Calculated properties

Formula & Space group & Functional & Result \\
\hline
(110) SnTi$_{2}$O$_{6}$ surface & P4$_{2}$/mnm & r²SCAN+rVV10 & surface formation energy 1.0 J m-2 \\
SnIn$_{2}$ZnSb$_{4}$ & I-42m & HSE06 & average volume per atom 33 Å3/atom \\